| formula | symmetry | system | theory | remark | ionization energy [eV] |
|---|---|---|---|---|---|
| Janus PtSSe | P3m1 | sheet, 2 layers | DFT (LDA) | doubtful | 5.87 |
| boron nitride | P-6m2 | two-dimensional structure, 3 ML | rVV10 | - | 5.82 |
| CdHgS2 | R3m | (11-20) surface, 4.2 Å film | DFT-PBEsol | - | 5.83 |
| HgK2O2 (100) surface | I4/mmm | 3.9 Å slab | HSE06@PBE | - | 4.06 |
| Ga2AlAs3 | P3m1 | (11-20) surface, 8.0 Å film | hybrid DFT (HSE06) | - | 5.54 |
| germanium carbide | - | two-dimensional structure | DFT (LDA) | - | 4.74 |
| rock-salt rubidium fluoride (001) surface | Fm-3m | 17.2 Å slab | DFT-PBE | - | 5.68 |
| CsRbF2 | R-3m | (11-20) surface, 6.3 Å film | DFT-PBE | - | 4.96 |
| cadmium germanium nitride (11-20) surface | P3m1 | 4.9 Å slab | DFT-PBEsol | - | 5.37 |
| AlGa10InSe2Te10 | - | two-dimensional structure | hybrid DFT (HSE06) | doubtful | 5.72 |
| Ge5Si (100) surface | I-4m2 | slab thickness 8.1 Å, H-passivated | PBE0@PBE | - | 5.21 |
| MoSeTe | - | sheet | DFT (LDA) | doubtful | 5.59 |
| C2SiZr (11-20) surface | R3m | 8.2 Å slab | DFT (LDA) | - | 3.98 |
| PtS2Se2Sn | P2/m | two-dimensional structure, 2 ML | DFT (LDA) | - | 5.65 |
| C2SiTi (11-20) surface | P63mc | 8.1 Å slab | hybrid DFT (HSE06) | - | 4.69 |
| BiSbSe2Te | - | sheet | PBE+D3 | - | 5.64 |
| magnesium plumbide | - | (110) thin film, thickness ≈ 10 Å, Sn substituted for the outermost Pb | DFT (r2SCAN) | - | 3.72 |
| InRbTe2 | - | (101) thin film, thickness: approx. 8 Å | DFT-PBEsol | - | 4.62 |
| anatase hafnia (100) surface | I41/amd | 6.0 Å slab | DFT-PBEsol | - | 6.39 |
| Al3As2Sb (100) surface | I-4m2 | 8.3 Å slab | rSCAN | - | 5.28 |
| AlLuN3Sc (010) surface | Imm2 | 4.5 Å slab | DFT (LDA) | - | 3.63 |
| 1T-HfS2 | P-3m1 | sheet, 2 layers | DFT (LDA) | - | 6.37 |
| ordered Ga0.6Al0.4As (010) surface | Cm | 6.0 Å slab | HSE06@PBE | - | 5.53 |
| BaHCl | P4/nmm | (100) surface, 4.4 Å film | hybrid DFT (HSE06) | - | 6.43 |